revPBE run on Pb6S5Se (space group P-3m1), +3% biaxial strain in the (0001) plane finished: hole mass (harmonic mean over directions) = 0.167 m_e
BLYP run on orthorhombic Y2BiNbO7 (space group Imma) finished: hole mass (harmonic mean over directions) = 2.520 m_e
mBJ run on orthorhombic CSi2O6 (space group C222) (remark: doubtful) finished: hole mass (harmonic mean over directions) = 3.140 m_e
PBEsol run on rhombohedral Li2TaNbS6 (space group R3) finished: hole mass (harmonic mean over directions) = 0.717 m_e
LDA run on tetragonal BaO (space group P4/nmm) finished: hole mass (harmonic mean over directions) = 1.610 m_e
vdW-DF2 run on NaIO2F2 (space group Cmcm) (remark: doubtful) finished: hole mass (harmonic mean over directions) = 2.734 m_e
PBE run on tetragonal Cu2GaAlTe4 (space group I-4) finished: hole mass (harmonic mean over directions) = 0.155 m_e
PBEsol run on monoclinic TiSi3O8 (space group P2/m) finished: hole mass (harmonic mean over directions) = 1.555 m_e
RPBE run on CdScInO4 (space group R3m), +3% uniaxial strain along [0001] finished: hole mass (harmonic mean over directions) = 2.325 m_e
PBE+D3 run on monoclinic CdZn3O4 (space group Cm), under biaxial strain of -2% in the (100) plane finished: hole mass (harmonic mean over directions) = 0.246 m_e
PBEsol run on rhombohedral GeSi9 (space group R3m), under biaxial strain of -1.5% in the (0001) plane (remark: doubtful: the gap is so narrow that the bands may be inverted) finished: hole mass (harmonic mean over directions) = 0.213 m_e
LAK run on rhombohedral Pb5SSe2Te2 (space group R3m), under biaxial strain of +1.2% in the (0001) plane finished: hole mass (harmonic mean over directions) = 0.141 m_e
PBE run on orthorhombic Ba2OBr2 (space group Cmmm) (remark: doubtful) finished: hole mass (harmonic mean over directions) = 2.529 m_e
PBE run on orthorhombic ZnGeN2 (space group Pna2_1) finished: hole mass (harmonic mean over directions) = 0.443 m_e
r²SCAN run on tetragonal InGaAl2P4 (space group P-4m2) finished: hole mass (harmonic mean over directions) = 0.293 m_e
PBE+D3(BJ) run on tetragonal Cd2SeS (space group P-4m2), [100] axis strained uniaxially by +1% finished: hole mass (harmonic mean over directions) = 0.220 m_e
r²SCAN run on high quartz (SiO2), [1-100] axis strained uniaxially by +1.5% (remark: doubtful) finished: hole mass (harmonic mean over directions) = 2.457 m_e
LDA run on tetragonal ZrWO5 (space group I4mm) (remark: doubtful) finished: hole mass (harmonic mean over directions) = 1.497 m_e
PBEsol run on tetragonal Ba2ZrTiO6 (space group P4/mmm) (remark: doubtful) finished: hole mass (harmonic mean over directions) = 1.282 m_e
r²SCAN+rVV10 run on trigonal YAlO3 (space group P3m1) finished: hole mass (harmonic mean over directions) = 1.302 m_e
PBE run on monoclinic Sn3Si2GeSe12 (space group P2), at p = 2.5 GPa (remark: doubtful) finished: hole mass (harmonic mean over directions) = 0.572 m_e
r²SCAN+rVV10 run on HfGeTi2O8 (space group Pmm2), -1% biaxial strain in the (001) plane finished: hole mass (harmonic mean over directions) = 2.235 m_e, energy relative to the unstrained cell = 2.824 meV/atom, mean in-plane stress, positive in tension = -4.147 GPa
PBEsol run on LiZnP (space group F-43m), +2.25% uniaxial strain along [110], other dimensions held finished: hole mass (harmonic mean over directions) = 0.219 m_e, energy relative to the unstrained cell = 3.183 meV/atom, uniaxial stress, positive in tension = 3.055 GPa
r²SCAN run on trigonal Al5BN6 (space group P3m1), at p = 5 GPa finished: hole mass (harmonic mean over directions) = 0.836 m_e
optB88-vdW run on kalsilite (KAlSiO4) (space group P6_3) finished: hole mass (harmonic mean over directions) = 1.975 m_e
PBEsol run on Cd7HgSe8 (space group Cm) finished: hole mass (harmonic mean over directions) = 0.112 m_e
r²SCAN run on orthorhombic Mg2Zn3O5 (space group Imm2) finished: hole mass (harmonic mean over directions) = 1.242 m_e
SCAN run on hexagonal InAlN2 (space group P-6m2), at p = 4 GPa finished: hole mass (harmonic mean over directions) = 0.591 m_e
PBEsol run on Ge5HfN8 (space group I-4) (remark: doubtful) finished: hole mass (harmonic mean over directions) = 0.998 m_e
PBEsol run on Mg4CdZnAs4 (space group Pm) finished: hole mass (harmonic mean over directions) = 0.345 m_e
PBE run on rhombohedral AgCu3O2 (space group R-3m) finished: hole mass (harmonic mean over directions) = 0.571 m_e
GLLB-SC run on monoclinic GeSi3 (space group P2/m), ε = +1% along [100], all other strain components zero finished: hole mass (harmonic mean over directions) = 0.219 m_e